Calculated properties

* La₅O₂NS₄ (C2/m): BSE on r2SCAN linear dichroism at the S 1s absorption edge 0.08 Mb, BSE core-exciton binding energy of the first S K-edge peak -1.8 eV
* GaPSe₂S₂ (C2): BSE on r2SCAN linear dichroism at the S 1s absorption edge 0.43 Mb, BSE core-exciton binding energy of the first S K-edge peak 0.9 eV
* In₄HgP₄S (R3m): BSE on r2SCAN linear dichroism at the S 1s absorption edge 0.07 Mb, BSE core-exciton binding energy of the first S K-edge peak -1.4 eV
* Ba5OS4 (I4): BSE on r2SCAN linear dichroism at the S 1s absorption edge 0.03 Mb, BSE core-exciton binding energy of the first S K-edge peak -2.2 eV